low-density a-InGaZnO₄ model with ρ = 4.75 g·cm⁻³, Zn atom (bonded to 3 O at 1.88 Å), defect-free, quenched sample 1 / HSE06 on r2SCAN geometries (remark: such values missed their lab check; a learned potential made the glass) / QCC C_Q for Zn-67 54.8 MHz